Calculated properties

amorphous SiO$_{2}$ surface bearing 4.1 OH groups per nm², reaction O-H* + Y(MeCp)3 → O-Y(MeCp)2* + MeCpH (Y(MeCp)3 = tris(methylcyclopentadienyl)yttrium), 1.45 nm² cell by r2SCAN+rVV10 (remark: one patch of a glass that a learned potential made; the slab has a lower form) → length of the Y-O bond created by the reaction, measured in the product 2.10 Å